Computed values

Ni₃Au₃Sn₂ (No. 25) | PBEsol | density of states within about 0.2 eV of the Fermi level 0.593 states/eV per atom
Cd₃STe₂ (No. 156) | PBEsol | formation energy -0.43 eV per atom
ZnSiO3 (Cm) | HSE06 | theoretical band gap 2.76 eV
LaSi₂TaO₈ (No. 119) | SevenNet-0 (machine-learned potential) | lowest optical phonon at the zone centre (negative if imaginary) 105.6 cm⁻¹
ZrO2 (P42/nmc), +0.75% uniaxial strain along [110] | PBEsol | energy relative to the unstrained cell 0.790 meV/atom | uniaxial stress, positive in tension 3.152 GPa
RbLaAsCl (No. 160), same cell size and shape as CsLaAsCl | PBE0@PBE | theoretical band gap 3.40 eV
Cd₅SSe₂Te₂ (No. 160), uniaxial strain ε = -0.5% along [0001] | PBE | energy relative to the unstrained cell 0.174 meV/atom | uniaxial stress, positive in tension -0.266 GPa
HfCoPt₂Si₄ (No. 6) | PBEsol | volume 14.4 Å³ per atom
V9Ga8Al4 (C2/m) | PBE | lattice constant a 10.37 Å | lattice constant b 8.072 Å | lattice constant c 8.063 Å | β of the conventional cell 104.9 °
HfGeTi2O8 (Pmm2), -2% biaxial strain in the (001) plane | r2SCAN+rVV10 (remark: doubtful) | hole mass (harmonic mean over directions) 2.367 m_e
Mg₇Li (No. 187), (0001) in-plane biaxial strain of -1% | PET-MAD-S 1.6 (machine-learned potential) | volume 21.9 Å³ per atom
Zr2N2O (P21/m), +3% biaxial strain in the (001) plane | PET-MAD-S 1.6 (machine-learned potential) | energy relative to the unstrained cell 28.27 meV/atom | mean in-plane stress, positive in tension 11.37 GPa
Ga₄TeSe₂S (No. 160) | PET-OMat-S+D3(BJ) (machine-learned potential) | elastic constant C44 10.64 GPa | Poisson's ratio (Hill average) 0.243
TiNb7N8 (Pmmm) | vdW-DF-C09 | formation energy -1.57 eV per atom
Hf₇ZrC₈ (No. 12), external pressure of 5 GPa | LDA | volume 11.8 Å³ per atom
IrRu₃GeSi₃ (No. 146), external pressure of 4.5 GPa | PBEsol | lattice constant a 6.624 Å | lattice constant c 8.248 Å | density 10.37 g/cm³ | mean distance to the nearest neighbour 2.403 Å | mean distance from the Ru site to its 13 nearest neighbours 2.694 Å
In₄PN₃ (No. 215) | PET-OMAD-S (machine-learned potential) | bulk modulus 107 GPa
EuYbMg₄Bi₄ (No. 12) | SevenNet-0 (machine-learned potential) | shear modulus (Hill average) 10.14 GPa | Young's modulus (Hill average) 27.36 GPa
Na2TaNbO6 (P4/mmm), -4.5% biaxial strain in the (001) plane | PBEsol | lattice constant a 3.767 Å | lattice constant c 8.016 Å | density 6.071 g/cm³ | mean distance to the nearest neighbour 2.062 Å | shortest distance from Na to its first shell of neighbours 2.663 Å | longest distance from Na to its first shell of neighbours 2.762 Å
CdZnSi (P-6m2), at 12 GPa | PET-MAD-S 1.6 (machine-learned potential) | volume 16.2 Å³ per atom
cubic barium chloride (No. 225), +1.5% strain along [001], no Poisson relaxation | PBE | mean electron effective mass 0.41 electron masses
MnPt (P4/mmm) | PBE (remark: doubtful: it includes the strain energy of another functional's geometry) | formation energy -0.49 eV per atom
Co₂As (dicobalt arsenide) (No. 129) | PET-OMat-S (machine-learned potential) | shear modulus (Hill average) 45.07 GPa | Young's modulus (Hill average) 123.6 GPa | elastic constant C11 234.6 GPa | elastic constant C12 96.18 GPa | elastic constant C13 112.1 GPa | elastic constant C33 357.0 GPa
Au₂ZnSnTe₄ (No. 121), sheared by +1.12% between the [110] and [001] axes | PBEsol | density of states at the Fermi level 0.205 states/eV per atom | energy relative to the unstrained cell 0.262 meV/atom | shear stress 0.247 GPa